Compound, Space group, lab value, Method, Result
CuCoF6, "P2_1/c, No. 14", -, r2SCAN meta-GGA, density ρ 4.27 g/cc; signed distance to the hull of all other phases (positive above) -22 meV atom⁻¹; cohesive energy 3.65 eV/atom
CaO2, "I4/mmm, No. 139", density 3.23 g/cm³, r2SCAN meta-GGA, density ρ 3.33 g/cc; signed distance to the hull of all other phases (positive above) 80 meV atom⁻¹; cohesive energy 4.67 eV/atom
Lu2HfO5, "Cc, No. 9", -, r2SCAN meta-GGA, density ρ 9.25 g/cc; signed distance to the hull of all other phases (positive above) 66 meV atom⁻¹; cohesive energy 7.44 eV/atom
MgAu2IrO4, "P2/m, No. 10", -, r2SCAN meta-GGA, density ρ 11.06 g/cc; signed distance to the hull of all other phases (positive above) 29 meV atom⁻¹; total density of states (TDOS) at E_F 0.50 per eV per atom
CuCl2, "C2/c, No. 15", CuCl2 (C2/m): cohesive energy 2.85 eV per atom (heats of formation); CuCl2 (phase not stated): density 3.4 g/cm³ (monoclinic), r²SCAN+rVV10, density ρ 3.62 g/cc; signed distance to the hull of all other phases (positive above) 21 meV atom⁻¹; cohesive energy 3.03 eV/atom
Cu2AlBS4, I-42m, -, r²SCAN+rVV10, density ρ 3.81 g/cc; signed distance to the hull of all other phases (positive above) 48 meV atom⁻¹; cohesive energy 4.50 eV/atom
Ra(IO3)2, "C2/c, No. 15", -, DFT (PBE), density ρ 5.08 g/cc; cohesive energy 3.54 eV/atom
NbMn4Al8, "I4/mmm, No. 139", -, r2SCAN meta-GGA, density ρ 4.64 g/cc; signed distance to the hull of all other phases (positive above) 112 meV atom⁻¹; cohesive energy 3.95 eV/atom; total density of states (TDOS) at E_F 0.55 per eV per atom
Ni5Al2Si, "I4/mmm, No. 139", -, r2SCAN meta-GGA, density ρ 7.03 g/cc; signed distance to the hull of all other phases (positive above) 78 meV atom⁻¹; cohesive energy 4.88 eV/atom; total density of states (TDOS) at E_F 0.62 per eV per atom
Sr2Fe2O5, "Ima2, No. 46", -, r2SCAN meta-GGA, density ρ 5.02 g/cc; signed distance to the hull of all other phases (positive above) -22 meV atom⁻¹; cohesive energy 5.40 eV/atom
MgBeSiO4, I-4, -, r2SCAN meta-GGA, density ρ 2.85 g/cc; signed distance to the hull of all other phases (positive above) 103 meV atom⁻¹; cohesive energy 6.02 eV/atom
PdSe6I2, P-1, -, rev-vdW-DF2, density ρ 5.48 g/cc; signed distance to the hull of all other phases (positive above) 31 meV atom⁻¹
MnPt2, "Pnma, No. 62", -, r2SCAN meta-GGA, density ρ 16.49 g/cc; cohesive energy 5.45 eV/atom; total density of states (TDOS) at E_F 0.437 per eV per atom
BaYMn4P4, "P4/mmm, No. 123", -, r2SCAN meta-GGA, density ρ 5.15 g/cc; signed distance to the hull of all other phases (positive above) 97 meV atom⁻¹; cohesive energy 4.23 eV/atom; total density of states (TDOS) at E_F 0.29 per eV per atom
BaCuGe2O6, "Ama2, No. 40", -, r2SCAN meta-GGA, density ρ 4.57 g/cc; signed distance to the hull of all other phases (positive above) 63 meV atom⁻¹; cohesive energy 4.97 eV/atom
Cs4NiO2Br3, P-1, -, r²SCAN+U, density ρ 3.84 g/cc
Mg4O(SO4)3, "P-43m, No. 215", -, r2SCAN meta-GGA, density ρ 1.41 g/cc; signed distance to the hull of all other phases (positive above) 99 meV atom⁻¹; cohesive energy 4.74 eV/atom
KAuI4, P21/c, -, optB86b-vdW, density ρ 5.30 g/cc; signed distance to the hull of all other phases (positive above) 8 meV atom⁻¹
CaFeF4, "I4/mcm, No. 140", -, r²SCAN+U, density ρ 3.75 g/cc; signed distance to the hull of all other phases (positive above) 46 meV atom⁻¹
BaNi3O6, C2/m, -, r2SCAN meta-GGA, density ρ 5.23 g/cc; signed distance to the hull of all other phases (positive above) 11 meV atom⁻¹; cohesive energy 4.81 eV/atom
Ti3Os2Cu4, "I4/mmm, No. 139", -, DFT (PBE), density ρ 10.41 g/cc; cohesive energy 5.52 eV/atom; total density of states (TDOS) at E_F 0.46 per eV per atom
Ta2Te3, "C2/m, No. 12", -, rev-vdW-DF2, density ρ 9.43 g/cc; signed distance to the hull of all other phases (positive above) -12 meV atom⁻¹; total density of states (TDOS) at E_F 0.46 per eV per atom
BaY2ThO6, "P-3m1, No. 164", -, r2SCAN meta-GGA, density ρ 6.93 g/cc; signed distance to the hull of all other phases (positive above) 96 meV atom⁻¹; cohesive energy 6.98 eV/atom
RbCaCl3, Pnma, -, DFT (PBE), density ρ 2.48 g/cc; signed distance to the hull of all other phases (positive above) -22 meV atom⁻¹; cohesive energy 3.70 eV/atom